zinc gallium telluride (103) surface [I-42m] / DFT (r2SCAN) / surface energy: 0.33 J/m2
CrB-type YGe (111) surface [Cmcm] / DFT (r2SCAN) / surface energy: 1.01 J/m2
Al3Si [Pm-3m], (110) surface / DFT-PBEsol / surface energy: 0.92 J/m2
AgCd4O4 (321) surface [I4/m] / DFT-PBEsol (remark: perhaps lowered by a distortion) / surface energy: 0.51 J/m2
Ti2W3Re2Os (01-18) surface [R-3m] / DFT (r2SCAN) / surface energy: 3.30 J/m2
LuCu6Ta7O22 (10-11) surface [R-3] / r2SCAN+U / surface energy: 1.17 J/m2
Mg2AsN3 (100) surface [Cmc21] / DFT (r2SCAN) / surface energy: 1.49 J/m2
Y3N2S [P-3m1], (01-13) surface / DFT (r2SCAN) / surface energy: 1.10 J/m2